Simulation summary

Compound & Case & Method & Remark & Result \\
\hline
added Ba atom in a-SiO$_2$ & average of the lowest-energy sites of the cells & DD-PBE0 on r2SCAN geometries & not checked against measurements; a learned potential made the glass; a charge between them is left out, as it didn't stay on the guest & trap level E$_t$ − E$_v$ (2+/0) 7.13 eV \\
interstitial Ru impurity in hydrogenated silicon carbonitride dielectric (amorphous SiCN:H, [H] = 21 at.%) & average of the lowest-energy sites of the cells & PBEsol on r2SCAN geometries & not checked against measurements; the glass is a bond-switching model; the guest binds to a flaw of the glass in some cells; this method may prefer other sites; charge or spin leaves the guest in some cells; an electronic state is unsure; inside a band & trap level E$_t$ − E$_v$ (4+/3+) -1.35 eV \\